Within SevenNet-0 (machine-learned potential), a Ge dopant on a Zn site in chalcopyrite As₂SnZn (substitution level 1/8) is found to have a substitution energy E_sub of 0.58 eV. A Si dopant on a Te site (site 2 of 4) in Bi₄GeTe₇ (#164) (substitution level 1/21) was studied in r²SCAN (remark: doubtful: it includes the strain energy of another functional's geometry), where its substitution energy E_sub equals 2.75 eV. A Hf dopant on a La site in BaLa₂O₆Ru (#148) (substitution level 1/8) was studied in DFT-LDA (remark: doubtful: it includes the strain energy of another functional's geometry), where its substitution energy E_sub equals -0.43 eV. Within GGA-PBEsol, a Cu dopant on a Ni site (6-fold site) in AgAl₃Ni₂ (#156) (substitution level 1/8) is found to have a substitution energy E_sub of 0.68 eV. Within r²SCAN, an Al dopant on a Ga site (site 1 of 2) in ordered In₀.₇₅Ga₀.₂₅As (#8) (substitution level 1/6) is found to have a substitution energy E_sub of -0.36 eV. Within r²SCAN, Ag substituting for Li (site 2 of 2) in hexagonal LiO (P63/mmc) (1 in 16) is found to have a substitution energy E_sub of 6.02 eV. Pd substituting for Pt (14-fold site) in Pt3Ni4Ge4 (P3m1) (1 in 9) was studied in MS-PBEl (remark: doubtful: it includes the strain energy of another functional's geometry), where its substitution energy E_sub equals -0.12 eV. Within rev-vdW-DF2, Na substituting for Ca in BaCaS2 (P63/mmc) (1 in 8) (remark: doubtful: it includes the strain energy of another functional's geometry) is found to have a substitution energy E_sub of 3.73 eV. Within r²SCAN, a Rh dopant on a Ga site (site 2 of 2) in hexagonal Ga₂S₃ (#169) (substitution level 1/12) is found to have a substitution energy E_sub of 1.93 eV. A Cl dopant on a C site in CNNb₂ (#187) (substitution level 1/8) was studied in TM (remark: doubtful: it includes the strain energy of another functional's geometry), where its substitution energy E_sub equals 2.81 eV. A Zn dopant on an In site in CuInLa (#157) (substitution level 1/9) was studied in r²SCAN, where its substitution energy E_sub equals 0.68 eV. A W dopant on a Sn site in IrSn (#164) (substitution level 1/18) was studied in r²SCAN, where its substitution energy E_sub equals 1.13 eV. A Ga dopant on a Sn site (10-fold site) in AgPd₂Sn₄ (#166) (substitution level 1/16) was studied in r²SCAN, where its substitution energy E_sub equals -0.10 eV. Within r²SCAN, F substituting for N (site 2 of 6) in HfZrTi4N6 (P3m1) (1 in 24) is found to have a substitution energy E_sub of 0.52 eV. P substituting for N (site 1 of 2) in ScHf5N6 (C2/m) (1 in 18) was studied in PET-MAD-S 1.6 (machine-learned potential), where its substitution energy E_sub equals 3.16 eV. Au substituting for Co in C15 TiCo2 (Fd-3m) (1 in 16) was studied in DFT-LDA (remark: doubtful: it includes the strain energy of another functional's geometry), where its substitution energy E_sub equals 1.12 eV.